Computed values

* ordered As₂S₂Te₀.₅Se₀.₅ in Imm2, no. 44: r2SCAN+D3(BJ) mean interatomic distance between selenium and its 2 nearest neighbouring atoms 2.492 Å